First-principles data

compound  symmetry  system  theory  result
cristobalite-like germanium diselenide  I-42d, No. 122  platinum at an interstitial site (Pt_i)  r2SCAN+rVV10  nearest-neighbour Pt–Se distance, charge state +2 2.44 Å; nearest-neighbour Pt–Se distance, charge state +1 2.47 Å; nearest-neighbour Pt–Se distance, charge state 0 2.38 Å; nearest-neighbour Pt–Ge distance, charge state -2 2.40 Å
tetragonal MgZnSe2  P-4m2, No. 115  substitutional platinum impurity at the zinc site (PtZn), alloy with ordered site occupancies  DD-RSH-CAM  nearest-neighbour Pt–Se distance, charge state +2 2.41 Å; distance of the Pt atom from the lattice site, charge +2 0.03 Å; nearest-neighbour Pt–Se distance, charge state +1 2.47 Å; distance of the Pt atom from the lattice site, charge +1 0.01 Å; nearest-neighbour Pt–Se distance, charge state 0 2.48 Å; distance of the Pt atom from the lattice site, charge 0 0.32 Å